DFT results

zinc telluride (ZnTe) (P42/mnm), (1 0 0) slab, 11.1 Å thick film by r²SCAN+SOC => electron affinity 3.4 eV [expt.: ZnTe (F-43m): electron affinity = 3.5 eV (approximate value)]
In2Se5(1 0 0) slab (I4/m), 7.3 Å thick film by MS0 => electron affinity 4.0 eV
CdZnSe2 (Pmn21), (100) surface, 8.2 Å film by SCAN => electron affinity 4.0 eV
AgInSeTe (Cc), (010) surface, 4.4 Å film by HSE06 => electron affinity 3.7 eV
Mo3S2Se4, free-standing 2D crystal by HISS (remark: doubtful) => electron affinity 3.8 eV
Co2P2O7 (P21/c), (010) surface, 9.7 Å film by r²SCAN+rVV10 (remark: not the ground state) => electron affinity 4.7 eV
SnSi3 (Pmmn), (100) surface, 6.0 Å film, hydrogen-capped by HSE06 => electron affinity 3.1 eV
Rb2K2BeAs2, (11-20) film, about 8 Å thick (on the ordered crystal's own axes), with Mg for the outermost Be by r2SCAN => electron affinity 2.4 eV
sodium chromate (Na2CrO4) (I-42m), (1 0 0) slab, 13.8 Å thick film by r²SCAN+rVV10 => electron affinity 3.9 eV
zirconium tetrafluoride (ZrF4) (P21/c), (0 0 1) slab, 15.3 Å thick film by HSE06 => electron affinity 4.5 eV
Zn2NBr(1 0 0) slab (Pna21), 6.2 Å thick film by r2SCAN => electron affinity 3.4 eV
Pb2HgS3(0 0 1) slab (C2/m), 12.0 Å thick film by LDA => electron affinity 4.0 eV
SrZnBiH(11-20) slab (P3m1), 13.5 Å thick film by HSE06 => electron affinity 2.8 eV
CdGaSbSe(11-20) slab (R3m), 19.4 Å thick film by PBEsol => electron affinity 4.2 eV
VCu3O6(1 0 0) slab (Cmc21), 7.9 Å thick film by HSE06 => electron affinity 5.9 eV
SrYAgSSe2 (Cmcm), (110) surface, 3.9 Å film by HSE03 => electron affinity 3.3 eV
AgBS2 (C2/c), (001) surface, 9.2 Å film by PBEsol => electron affinity 4.3 eV
B2CS(1 1 0) slab (I-42d), 10.2 Å thick film by MVS => electron affinity 4.3 eV
ordered GaAs0.6Sb0.4(1 0 0) slab (I-4m2), 8.3 Å thick film by r2SCAN => electron affinity 4.0 eV
ordered MoSe0.5Te1.5 (C2/m), free-standing 2D crystal, 2L by vdW-DF-C09 => electron affinity 4.2 eV
TiPtSe4 (C2/m), free-standing 2D crystal, 2L by r²SCAN+rVV10+SOC => electron affinity 4.9 eV
Ag2AlF5(1 0 0) slab (Immm), 9.2 Å thick film by HSE06 => electron affinity 3.9 eV
BaZrN2, (100)-oriented slab, t ≈ 10 Å, outermost Ba atoms replaced with Ca by vdW-DF3-opt2 => electron affinity 2.3 eV
GeRhTe3, free-standing 2D crystal by PBEsol => electron affinity 4.4 eV
bismuth trifluoride (BiF3) (P-3c1), (0001) slab, 10.7 Å thick film by r2SCAN => electron affinity 3.2 eV
LiNbO3-type MgTiO3 (R3c), (11-20) surface, 7.6 Å film by PBEsol => electron affinity 3.9 eV
palladium phosphide sulfide (PdPS) (Pbcn), free-standing 2D crystal, 1L nanosheet by rVV10 => electron affinity 4.8 eV
Ba2OHI, (100)-oriented slab, thickness ≈ 12 Å, indices referred to the ordered cell, Pb substituted for the outermost Ba by sX-LDA => electron affinity 2.5 eV
CaPb2O2Cl2 (C2/m), sheet, 1 layer by HSE06 => electron affinity 2.6 eV
PbZnTe2, neutral Te vacancy (next to 3 Pb) in a sheet, 36-atom cell by optPBE-vdW (remark: doubtful) => electron affinity 4.6 eV
ZrSHBr (R3m), free-standing 2D crystal, 1L nanosheet by HSEsol (remark: doubtful) => electron affinity 4.4 eV
InGa4P5 (I-4m2), (100) surface, 5.9 Å film by HSE06 => electron affinity 4.7 eV